- orthorhombic Sc₅TiCo₆ (Cmmm): r²SCAN site moments (Ti) -0.70 μB
- cubic CaRh₃C (Pm-3m): r²SCAN site moments (Rh) 0.12 μB